Simulation summary

LaTiₓGa₁₋ₓO₃ (x = 0.25) (Pnma), disordered solid solution; r²SCAN+U; mean separation between nearest-neighbor titanium and oxygen atoms 2.03 angstrom; mean separation between nearest-neighbor gallium and oxygen atoms 1.99 angstrom
CuAl0.625Ga0.375S2 (I-42d), random alloy; r2SCAN; mean separation between nearest-neighbor aluminum and sulfur atoms 2.27 angstrom; mean separation between nearest-neighbor gallium and sulfur atoms 2.29 angstrom
Gd0.625Ca0.375TiO3 (Pnma), random alloy; r²SCAN+U; mean separation between nearest-neighbor gadolinium and oxygen atoms 2.46 angstrom; mean separation between nearest-neighbor calcium and oxygen atoms 2.52 angstrom
HgS₁₋ₓTeₓ (x = 0.619) (P3₂21), disordered solid solution; r²SCAN+rVV10; mean separation between nearest-neighbor mercury and sulfur atoms 2.43 angstrom; mean separation between nearest-neighbor mercury and tellurium atoms 2.69 angstrom
ZnIn0.5Al1.5Te4 (I-4), random alloy; r²SCAN+rVV10; mean separation between nearest-neighbor indium and tellurium atoms 2.79 angstrom; mean separation between nearest-neighbor aluminum and tellurium atoms 2.64 angstrom
Co0.233Rh0.767Al (Pm-3m), random alloy; r2SCAN; mean separation between nearest-neighbor cobalt and aluminum atoms 2.52 angstrom; mean separation between nearest-neighbor rhodium and aluminum atoms 2.57 angstrom
Sr0.5Ba0.5Cu2Ga (R-3m), random alloy; r2SCAN; mean separation between nearest-neighbor strontium and copper atoms 3.34 angstrom; mean separation between nearest-neighbor strontium and gallium atoms 3.67 angstrom; mean separation between nearest-neighbor barium and copper atoms 3.39 angstrom; mean separation between nearest-neighbor barium and gallium atoms 3.72 angstrom
(GaₓRh₁₋ₓ)₂Se₃ (x = 0.875) (Cc), disordered solid solution; r2SCAN; mean separation between nearest-neighbor gallium and selenium atoms 2.43 angstrom; mean separation between nearest-neighbor rhodium and selenium atoms 2.40 angstrom
NiₓZn₁₋ₓO (x = 0.75) (Fm-3m), disordered solid solution; r²SCAN+U; mean separation between nearest-neighbor nickel and oxygen atoms 2.10 angstrom; mean separation between nearest-neighbor zinc and oxygen atoms 2.12 angstrom
CaZn₁.₂Pt₃.₈ (P6/mmm), disordered solid solution; r2SCAN; mean separation between nearest-neighbor zinc atoms 2.73 angstrom; mean separation between nearest-neighbor zinc and platinum atoms 2.61 angstrom; mean separation between nearest-neighbor platinum atoms 2.70 angstrom
VₓRu₁₋ₓO₂ (x = 0.5) (Pmma), disordered solid solution; r²SCAN+U; mean separation between nearest-neighbor vanadium and oxygen atoms 1.94 angstrom; mean separation between nearest-neighbor ruthenium and oxygen atoms 1.97 angstrom
HfSe2.25S0.75 (P21/m), random alloy; r²SCAN+rVV10; mean separation between nearest-neighbor hafnium and selenium atoms 2.77 angstrom; mean separation between nearest-neighbor hafnium and sulfur atoms 2.70 angstrom; mean separation between nearest-neighbor selenium atoms 2.36 angstrom; mean separation between nearest-neighbor selenium and sulfur atoms 2.23 angstrom; mean separation between nearest-neighbor sulfur atoms 2.09 angstrom
NiₓCu₁₋ₓWO₄ (x = 0.75) (P2/c), disordered solid solution; r²SCAN+U; mean separation between nearest-neighbor nickel and oxygen atoms 2.07 angstrom; mean separation between nearest-neighbor copper and oxygen atoms 2.07 angstrom
GaₓIn₁₋ₓTaO₄ (x = 0.5) (P2/c), disordered solid solution; r2SCAN; mean separation between nearest-neighbor gallium and oxygen atoms 2.01 angstrom; mean separation between nearest-neighbor indium and oxygen atoms 2.15 angstrom
MgSiₓGe₁₋ₓP₂ (x = 0.375) (I-42d), disordered solid solution; r2SCAN; mean separation between nearest-neighbor silicon and phosphorus atoms 2.26 angstrom; mean separation between nearest-neighbor germanium and phosphorus atoms 2.33 angstrom
CaV0.125Ti0.875O3 (Pnma), random alloy; r²SCAN+U; mean separation between nearest-neighbor vanadium and oxygen atoms 1.94 angstrom; mean separation between nearest-neighbor titanium and oxygen atoms 1.96 angstrom
ZnTe0.111S0.889 (F-43m), random alloy; r²SCAN+rVV10; mean separation between nearest-neighbor zinc and tellurium atoms 2.56 angstrom; mean separation between nearest-neighbor zinc and sulfur atoms 2.34 angstrom
Sc0.492Y0.508N (Fm-3m), random alloy; r2SCAN; mean separation between nearest-neighbor scandium and nitrogen atoms 2.32 angstrom; mean separation between nearest-neighbor yttrium and nitrogen atoms 2.39 angstrom
Cu0.5Ag1.5O (Pn-3m), random alloy; r2SCAN; mean separation between nearest-neighbor copper and oxygen atoms 1.81 angstrom; mean separation between nearest-neighbor silver and oxygen atoms 2.08 angstrom
CuScₓGa₁₋ₓO₂ (x = 0.233) (R-3m), disordered solid solution; r2SCAN; mean separation between nearest-neighbor scandium and oxygen atoms 2.10 angstrom; mean separation between nearest-neighbor gallium and oxygen atoms 2.00 angstrom
Nb0.5V0.5Al3 (I4/mmm), random alloy; r2SCAN; mean separation between nearest-neighbor niobium and aluminum atoms 2.80 angstrom; mean separation between nearest-neighbor vanadium and aluminum atoms 2.76 angstrom
CdₓRh₁₋ₓSe (x = 0.938) (P6₃mc), disordered solid solution; r²SCAN+rVV10; mean separation between nearest-neighbor cadmium and selenium atoms 2.64 angstrom; mean separation between nearest-neighbor rhodium and selenium atoms 2.47 angstrom
YScSi2O7 (C2/m), random alloy; r2SCAN; mean separation between nearest-neighbor yttrium and oxygen atoms 2.26 angstrom; mean separation between nearest-neighbor scandium and oxygen atoms 2.14 angstrom
ScₓMn₁₋ₓS (x = 0.75) (Fm-3m), disordered solid solution; r2SCAN; mean separation between nearest-neighbor scandium and sulfur atoms 2.61 angstrom; mean separation between nearest-neighbor manganese and sulfur atoms 2.58 angstrom
Hf(S₁₋ₓSeₓ)₂ (x = 0.889) (P-3m1), disordered solid solution; r²SCAN+rVV10; mean separation between nearest-neighbor hafnium and sulfur atoms 2.54 angstrom; mean separation between nearest-neighbor hafnium and selenium atoms 2.67 angstrom
ZrₓTi₁₋ₓTe₂ (x = 0.762) (P-3m1), disordered solid solution; r²SCAN+rVV10; mean separation between nearest-neighbor zirconium and tellurium atoms 2.90 angstrom; mean separation between nearest-neighbor titanium and tellurium atoms 2.80 angstrom
(BaₓSr₁₋ₓ)₂Nb₅O₉ (x = 0.25) (P4/mmm), disordered solid solution; r2SCAN; mean separation between nearest-neighbor barium and oxygen atoms 2.91 angstrom; mean separation between nearest-neighbor strontium and oxygen atoms 2.88 angstrom
TiₓTa₁₋ₓFe₂ (x = 0.75) (P6₃/mmc), disordered solid solution; r2SCAN; mean separation between nearest-neighbor titanium atoms 2.95 angstrom; mean separation between nearest-neighbor titanium and tantalum atoms 2.98 angstrom; mean separation between nearest-neighbor titanium and iron atoms 2.83 angstrom; mean separation between nearest-neighbor tantalum atoms 2.96 angstrom; mean separation between nearest-neighbor tantalum and iron atoms 2.83 angstrom
Gd₂Sn₀.₅Ru₁.₅O₇ (Fd-3m), disordered solid solution; r2SCAN; mean separation between nearest-neighbor tin and oxygen atoms 2.06 angstrom; mean separation between nearest-neighbor ruthenium and oxygen atoms 2.01 angstrom
FeSi₁₋ₓTiₓ (x = 0.267) (Pm-3m), disordered solid solution; r2SCAN; mean separation between nearest-neighbor iron and silicon atoms 2.40 angstrom; mean separation between nearest-neighbor iron and titanium atoms 2.44 angstrom
CuₓAg₁₋ₓAlTe₂ (x = 0.25) (I-42d), disordered solid solution; r²SCAN+rVV10; mean separation between nearest-neighbor copper and tellurium atoms 2.59 angstrom; mean separation between nearest-neighbor silver and tellurium atoms 2.77 angstrom
HfₓZr₁₋ₓN (x = 0.5) (Fm-3m), disordered solid solution; r2SCAN; mean separation between nearest-neighbor hafnium and nitrogen atoms 2.26 angstrom; mean separation between nearest-neighbor zirconium and nitrogen atoms 2.30 angstrom